Calculated properties

| formula | symmetry | case | functional | remark | result |
|---|---|---|---|---|---|
| ordered Bi2Se0.5S2.5 | #12 | conduction-band electrons | r2SCAN with spin–orbit coupling | The undoped crystal's own electrons and holes change the coefficient by 10 μV/K or more up to 10¹⁸ per cm³ at 300 K, up to 10¹⁹ at 600 K and up to 10²⁰ at 900 K, and the second set's often at heavier doping and lower temperature too. Those values hang on the gap, and on giving electrons and holes the same relaxation time. r2SCAN usually makes a gap too narrow. HSE06 gives these bands a gap of 0.44 eV | Seebeck coefficient at 600 K (doping 1e+18 per cm³) -213 μV/K; Seebeck coefficient at 600 K (doping 1e+19 per cm³) -231 μV/K; Seebeck coefficient at 600 K (doping 1e+20 per cm³) -130 μV/K; Seebeck coefficient at 600 K (doping 1e+21 per cm³) -38 μV/K |
| MoN2F4 | P-1 | - | r2SCAN+U+rVV10 | - | volume 16 Å³/atom |
| BaSiO3 | #15 | - | r2SCAN | - | rms displacement at 298 K (Ba, a) 0.089 Å; rms displacement at 298 K (Ba, b) 0.089 Å; rms displacement at 298 K (Ba, c) 0.086 Å; rms displacement at 298 K (Si, a) 0.080 Å; rms displacement at 298 K (Si, b) 0.080 Å; rms displacement at 298 K (Si, c) 0.075 Å |
| MgMnGa2O6 | R3 | at 600 K | r2SCAN+U | - | median free path (heat carriers) 30 nm; median speed (heat carriers) 4.2 km/s; median lifetime (heat carriers) 5.6 ps |
| BaTm2O4 | #62 | - | HSE06 | - | electronic permittivity 3.81; refractive index 1.95; birefringence 0.023; reflectance below the gap 0.104; electronic polarisability 12.0 Å³ per formula unit |
| MgGe2Se3 | #71 | - | r2SCAN | has imaginary modes; without LO-TO splitting | highest zone-center phonon 216 cm-1 |
| Ca2Cu2ZrS5 | #12 | - | r2SCAN | - | mean phonon frequency (Ca) 148 cm-1; mean phonon frequency (Cu) 125 cm-1; mean phonon frequency (Zr) 143 cm-1; mean phonon frequency (S) 240 cm-1 |
| MgVO2 | R-3m | - | PBEsol+U | - | strongest infrared line 439 cm-1; strongest infrared line's intensity 1377 km/mol; total infrared intensity 2232 km/mol; highest polar longitudinal frequency 665 cm-1 |